Formula, Space group, Theory, Remark, Average distance from the Mn site to its 3 nearest neighbors [Å]
MnLi2O3, C2/m, DFT (PBEsol), not the ground state, 1.681